Computed values

Crystal  Symmetry  System  Functional  Remark  Result
Ge1 La2 Mo1 O8  I4̄, no. 82  aluminum substitutional on germanium (Al_Ge), 1 in 5  RS-DDH  -  calculated largest spacing between adjacent energy levels near the Fermi level 2.808 eV; calculated ε(lowest unoccupied) − ε(highest occupied) 1.268 eV; total spin moment ms of the cell 1 Bohr magnetons; maximum local spin moment 0.220 Bohr magnetons
C4 Mo1 Si1 Ti2  P3m1, no. 156  antimony substitutional on silicon (Sb_Si) (site 1 of 2), 1 in 6  vdW-DF2  -  electronic DOS in a window of about ±0.4 eV centered on the Fermi energy 0.417 states/eV per atom
Ta2CrC3  P-3m1  -  DFT-PBEsol  -  electronic DOS in a window of about ±0.4 eV centered on the Fermi energy 0.479 states/eV per atom; spin polarisation near the Fermi level 25.97 %; maximum local spin moment 1.580 Bohr magnetons
Fe1 Mn5(1 0 0) surface  Cmmm, no. 65  10.5 Å film  MEAM (force field)  -  γ_surf 1.70 J/m^2
ZnMoO4  P2/c  Ag substituting for Zn, 1 in 4  DFT-r2SCAN  -  total spin moment ms of the cell 1 Bohr magnetons; maximum local spin moment 0.469 Bohr magnetons
Mo2 N6 Ti1 Zr3(1 0 0) surface  C2/m, no. 12  15.5 Å film  r2SCAN+D3(BJ)  -  γ_surf 2.44 J/m^2
Ir2Ni8Zn  C2/m  Pt substituting for Ir, 1 in 6  BEEF-vdW  -  electronic DOS in a window of about ±0.4 eV centered on the Fermi energy 1.569 states/eV per atom
MgLaAgIn  F-43m  Cd substituting for In, 1 in 8  DFT-HSE06  -  electronic DOS in a window of about ±0.4 eV centered on the Fermi energy 0.332 states/eV per atom
Ge6 Nb2 Ta1(0 0 1) surface  C222, no. 21  13.5 Å film  r2SCAN+D3(BJ)  -  WF 4.29 eV
Sn7 Ti10  P3̄1m, no. 162  -  DFT-r2SCAN  -  E_form -0.40 eV per atom
Cr3 W1  C2/m, no. 12  -  DFT (LDA)  -  electronic DOS in a window of about ±0.4 eV centered on the Fermi energy 0.795 states/eV per atom
Cu1 La1 O3  Pbcm, no. 57  -  DFT-r2SCAN  -  CBM effective mass 2.30 mₑ
Ba4 Ca2 Ge1 Sn1 Te8  C2/m, no. 12  -  DFT-HSE06  -  CBM effective mass 0.40 mₑ
Co1 Cr1 V2  P4/mmm, no. 123  neutral chromium vacancy (Vac_Cr), 32-atom cell, from the pure elements  SevenNet-l3i5 (machine-learned potential)  doubtful: it relaxed to a cell whose proportions differ from the given one's by over 8%  defect formation energy 2.22 eV
Hg1 S1 Se1 Zn1(112̄0) surface  R3m, no. 160  6.0 Å film  PET-OMAD-S (machine-learned potential)  -  γ_surf 0.25 J/m^2
Cl6 Li2 Rb1 Y1  R3̄, no. 148  neutral chlorine vacancy (V_Cl), 40-atom cell  r2SCAN+D3(BJ)-ATM  -  total spin moment ms of the cell 1 Bohr magnetons; maximum local spin moment 0.162 Bohr magnetons